Simulation summary

Task: estimate the r2SCAN+U result for CuMg4O5 (C2/m).
Answer: magnetic moment 0.00 μB per atom